Calculated properties

* rhombohedral antimony selenide (R3̄m, #166): r2SCAN+rVV10 formation energy -0.27 eV/atom [measured: Sb2Se3 (Pnma): formation enthalpy = -30.5 kcal/mol, or -0.265 eV/atom (298 K, high-temperature calorimetry)]